Simulation summary

TaNbCN in No. 156, -0.5% isotropic strain within the (0001) plane; DFT (PBE); strain perpendicular to the (0001) plane: 0.279 %
NbBSi<sub>2</sub> in No. 160, -1.5% isotropic strain within the (0001) plane; DFT (PBEsol); strain perpendicular to the (0001) plane: 1.025 %